DFT results

Q: What does HSE06 on r2SCAN geometries give for an O atom (bonded to 1 In and 3 Zn; 3.52 Å from the defect) at an O vacancy holding two H (charge +2; as one H on metal and a hydroxyl; the missing O was bonded to 2 In and 2 Zn; nearest metals In at 1.9 Å, Zn at 2.1 Å, Zn at 2.2 Å, Ga at 3.1 Å and In at 3.2 Å) in amorphous InGaZnO_x (In/Ga/Zn molar ratio 1/1/4) (remark: such values missed their lab check; a learned potential made the glass)?
A: The ¹⁷O quadrupolar coupling constant C_Q is 2.55 MHz.

Task: estimate the rev-vdW-DF2 result for H loss from SiH3N(CH3)2* to give SiH2N(CH3)2* and H* on the Si-terminated (10-12) facet of TaSi2 already carrying 6.5 I adatoms per nm² (1.53 nm² cell) (remark: this method missed its lab check on clean surfaces' barriers; the surface itself rearranges; the search may have missed a lower arrangement of the layer).
Answer: energy of the activated complex relative to the reactant in the gas phase 1.29 eV

Q: What does DFT-r2SCAN give for Fe on Ga's site next to Li on Ga's site in wurtzite GaN [P63mc] (charge -2, Cs symmetry, local vibrational mode: the 3rd highest of 9, mainly a stretch of N-Li, in a phonon gap) (remark: its lab check passed, but had no case like this)?
A: The wave number within the harmonic approximation is 524 cm⁻¹ and the harmonic vibrational frequency with one ¹⁴N atom 2.02 Å from the defect's Li replaced by ¹⁵N is 520 cm⁻¹.

Task: estimate the PBE0-D3(BJ)//ωB97X-D3(BJ) result for the reactant complex of the gas-phase oxidative addition Rh(Me-amd)(CO)2 + Cl2 → Rh(Me-amd)Cl2(CO)2 (singlet; Me-amd: N,N'-dimethylacetamidinate) (remark: not checked against measurements).
Answer: enthalpy at 298 K with respect to the infinitely separated reactants -40.4 kJ mol⁻¹

Q: What does DFT-HSE06 give for interstitial Zn in hexagonal La2O3 [P-3m1]?
A: The nearest-neighbor Zn-O distance (charge state -1) is 2.26 Å and the nearest-neighbor Zn-O distance (charge state -4) is 2.03 Å.

Q: What does DFT-r2SCAN give for a Zn atom (bonded to 4 O at 1.92 to 2.03 Å) in amorphous oxide of Ga and Zn in the atomic ratio 1:5 (defect-free, quenched sample 4) (remark: such values missed their lab check; a learned potential made the glass)?
A: The ⁶⁷Zn quadrupolar coupling constant C_Q is 16.0 MHz and the electric field gradient asymmetry parameter is 0.80.

Task: estimate the r2SCAN on HSE06 geometries result for the Al-N pair (Al(Ge)–N(Ge)) in Ge (at the measured lattice, charge -1, spin 1/2, about Cs symmetry, nucleus: Ge with 3 Ge at 2.45 to 2.46 Å, with the most spin) (remark: this charge is never the stable one; the isotropic part lacks core polarization).
Answer: isotropic ⁷³Ge hyperfine constant -184 MHz and b(⁷³Ge) (hyperfine tensor with A∥ = a + 2b) -19.0 MHz

Task: estimate the PBEsol ΔSCF on r2SCAN+rVV10 geometries result for a surface Si atom (bonded to Si and 2 Ge, and to C of the adsorbate; 0.5 Å below the adsorbate-free surface's top heavy atom) beside intact adsorbed C2H4 on buckled-dimer Si0.5Ge0.5(100)p(2×2) surface without adsorbates (coverage 0.82 per nm²) (remark: one random arrangement of the alloy).
Answer: EB(Si 2p3/2) (adsorbate-free surface E_vac = 0, calibrated to one experimental line) 104.08 eV and Si 2p3/2 binding energy shift relative to the substrate peak -0.21 eV